DFT results

compound  space group  theory  σ_abs/V for a small spherical nanoparticle in water at λ = 400–700 nm [μm²/μm³]  σ_abs/V for a small spherical nanoparticle in water at λ = 700–1350 nm [μm²/μm³]
ordered Ta0.25Nb0.75Mo  Pmmm  r2SCAN  12  3.8